Simulation summary

Formula & Space group & Case & Theory & Interstitial fluorine binding energy [eV] & ΔV on adding one F atom [Å3] & Change in total magnetic moment of the cell on adding one F atom [Bohr magnetons] \\
\hline
SrRh2B2 & Fddd & interstitial F & r²SCAN & 1.93 & 7.3 & 0.00 \\